## Ir (space group Fm-3m), freestanding 1.09-nm-thick (110)-oriented thin film, 8 atomic planes, ordered array of 9.5 N adatoms per nm² on the upper surface
r²SCAN results
remark: the adsorbed layer is unstable against desorbing as molecules
relaxed interlayer distance between layers 1 and 2 from the top: 1.562 Å
relaxed interlayer distance between layers 2 and 3 from the top: 1.427 Å
relaxed interlayer distance between layers 3 and 4 from the top: 1.332 Å